Task: estimate the MVS result for Zn substituting for Mg in MgTiFe4 (F-43m) (1 in 4) (remark: doubtful).
Answer: density of states N(E) averaged over approximately E_F ± 0.4 eV 0.783 states/eV per atom, spin polarisation of the electronic states near the Fermi level -56.57 %, total spin moment m_s of the cell 31.06 μ_B and largest on-site spin moment 2.545 μ_B

Task: estimate the r2SCAN+SOC result for a substitutional Hf impurity at the U site (HfU) in UReB3 (#194) (sublattice concentration 1/6).
Answer: density of states N(E) averaged over approximately E_F ± 0.4 eV 0.508 states/eV per atom

Task: estimate the LDA result for a neutral Ta vacancy in TaPtTe5 (P21/m) (28-atom cell).
Answer: density of states N(E) averaged over approximately E_F ± 0.4 eV 0.382 states/eV per atom

Task: estimate the r2SCAN+SOC result for a neutral Nb vacancy (site 3 of 3) in TaNb5C3 (R3) (36-atom cell).
Answer: density of states N(E) averaged over approximately E_F ± 0.4 eV 0.484 states/eV per atom

Task: estimate the HSE06 result for a neutral vacant Si site (VSi) (site 2 of 3) in La2Pt3GaSi4 (#115) (supercell size: 30 atoms).
Answer: density of states N(E) averaged over approximately E_F ± 0.4 eV 0.307 states/eV per atom

Task: estimate the r2SCAN+SOC result for Ti16Ta4Al8C11Cl (#160).
Answer: density of states N(E) averaged over approximately E_F ± 0.4 eV 0.358 states/eV per atom

Q: What does HSE06 give for a substitutional Ti impurity at the Zr site (TiZr) (8-fold site) in Zr5MnSb3 (#193) (sublattice concentration 1/20)?
A: The density of states N(E) averaged over approximately E_F ± 0.4 eV is 0.516 states/eV per atom, the spin polarisation of the electronic states near the Fermi level is -5.52 % and the largest on-site spin moment is 4.245 μ_B.

Task: estimate the vdW-DF2 result for a substitutional Nb impurity at the Zr site (NbZr) in CaY2ZrP4 (#10) (sublattice concentration 1/4).
Answer: density of states N(E) averaged over approximately E_F ± 0.4 eV 0.195 states/eV per atom